Simulation summary

NaNbS$_{6}$ (Cc); r2SCAN+rVV10; formation energy -0.78 eV/atom
gadolinium monoxide (P3m1); r2SCAN+rVV10; formation energy -3.11 eV/atom
NbPd (Pnma); r2SCAN; formation energy -0.17 eV/atom
AcRuO$_{3}$ (Pnma); r2SCAN+U; formation energy -2.40 eV/atom